DFT results

According to MS2, AlIn2GaO6 (space group R3) (remark: doubtful: it includes the strain energy of another functional's geometry) has an energy of mixing from In3GaO6 and Al3GaO6 in the R3 structure of 44.77 meV/atom.